First-principles data

Crystal & Case & Method & Equilibrium length of the product's new Ge-F bond [Å] & Equilibrium length of the product's new Ge-H bond [Å] \\
\hline
Ge(100)(2×1) with two H atoms per dimer (one on each Ge) & etch step (*Ge)2(*GeH)GeF + HF(g) + NH3(g) → (*Ge)2GeF2 + *GeH2 + NH3(g) (HF breaking the Ge-Ge dimer bond, with NH3 as the proton's relay), 1.28 nm² cell & r²SCAN+rVV10 & 1.75 & 1.53 \\